DFT results

When the band of the bend of OH bonded to Si (mixed with the Si-O stretch of OH bonded to Si; motion of the slab's own bonds; 2 modes per cell) at the reacting site before the step O-H* + SiMe2(NMe2)2 → O-SiMe(NMe2)2* + CH4 on α-cristobalite SiO2(101) with 4.9 single silanols per nm² (1.6 nm² cell) is calculated with r²SCAN+rVV10 (remark: such values missed their lab check in r2SCAN+rVV10), the intensity-weighted ⟨ν̃_harm⟩ is 982 cm⁻¹.